tetragonal Ga2Al2NSb3 (P-4m2) was studied in MACE-MPA-0 (machine-learned potential) (remark: doubtful: it relaxed to a cell whose proportions differ from the given one's by over 8%), where its heat of formation equals 0.0 eV per atom.